La2O4 in No. 12; r²SCAN; dimensionless Fröhlich coupling strength for electrons 2.62; polaron binding energy E_pol (electron) 163 meV; polaronic electron mass 1.6 m0; Fröhlich α (holes) 4.37; hole polaron binding energy 280 meV; average ħω_LO 60 meV
AgO6TaTe in No. 163; r²SCAN; dimensionless Fröhlich coupling strength for electrons 2.65; polaron binding energy E_pol (electron) 121 meV; Fröhlich α (holes) 3.73; hole polaron binding energy 195 meV; polaronic hole mass 4.7 m0; average ħω_LO 49 meV
Ga2GeNa2Se6 in No. 43; r²SCAN+rVV10 and r²SCAN; dimensionless Fröhlich coupling strength for electrons 1.07; polaron binding energy E_pol (electron) 24 meV; polaronic electron mass 0.31 m0; Fröhlich α (holes) 2.01; hole polaron binding energy 44 meV; polaronic hole mass 1.2 m0
double perovskite Ba2HoO6Sb; r²SCAN; dimensionless Fröhlich coupling strength for electrons 2.08; polaron binding energy E_pol (electron) 119 meV; polaronic electron mass 0.59 m0; Fröhlich α (holes) 4.71; hole polaron binding energy 280 meV; polaronic hole mass 8.0 m0
cobalt phosphosulfide in No. 29; r²SCAN; dimensionless Fröhlich coupling strength for electrons 0.266; polaron binding energy E_pol (electron) 14 meV; polaronic electron mass 2.4 m0; average ħω_LO 52 meV
BaK4O9Si3 in No. 40; r²SCAN; dimensionless Fröhlich coupling strength for electrons 3.44; polaron binding energy E_pol (electron) 163 meV; polaronic electron mass 1.0 m0; Fröhlich α (holes) 21.2; average ħω_LO 45 meV
lanthanum uranium oxide (La6UO12) in No. 148; r²SCAN; dimensionless Fröhlich coupling strength for electrons 14.8; average ħω_LO 63 meV
ordered Hf0.5Zr0.5O2 in No. 2; r²SCAN; dimensionless Fröhlich coupling strength for electrons 2.90; polaron binding energy E_pol (electron) 246 meV; polaronic electron mass 3.7 m0; average ħω_LO 82 meV
AgGeF5 in C2/c; r²SCAN; dimensionless Fröhlich coupling strength for electrons 4.04; polaron binding energy E_pol (electron) 169 meV; polaronic electron mass 1.4 m0; average ħω_LO 39 meV
strontium hexafluorotitanate in No. 148; r²SCAN; dimensionless Fröhlich coupling strength for electrons 17.2; average ħω_LO 50 meV
lead tungsten oxide (Pb2WO5) in No. 12; r²SCAN; dimensionless Fröhlich coupling strength for electrons 4.28; polaron binding energy E_pol (electron) 146 meV; Fröhlich α (holes) 6.92; average ħω_LO 32 meV
Mg2SSe2Zn in No. 36; r²SCAN; dimensionless Fröhlich coupling strength for electrons 0.695; polaron binding energy E_pol (electron) 29 meV; polaronic electron mass 0.24 m0; Fröhlich α (holes) 1.51; hole polaron binding energy 63 meV; polaronic hole mass 1.3 m0
CdC2H3PO3·H2O in No. 31; r²SCAN+rVV10 and r²SCAN; dimensionless Fröhlich coupling strength for electrons 4.05; polaron binding energy E_pol (electron) 174 meV; Fröhlich α (holes) 6.59; average ħω_LO 39 meV
GeP2S6 in No. 146; r²SCAN+rVV10 and r²SCAN; dimensionless Fröhlich coupling strength for electrons 0.721; polaron binding energy E_pol (electron) 22 meV; polaronic electron mass 0.44 m0; Fröhlich α (holes) 1.59; hole polaron binding energy 49 meV; average ħω_LO 31 meV
barium platinum aluminum oxide (Ba3PtAl10O20) in No. 12; r²SCAN; dimensionless Fröhlich coupling strength for electrons 21.1; Fröhlich α (holes) 7.89; average ħω_LO 53 meV
C2H6BaN8O4 in C2/c; r²SCAN+rVV10 and r²SCAN; dimensionless Fröhlich coupling strength for electrons 10.1; Fröhlich α (holes) 9.52; average ħω_LO 40 meV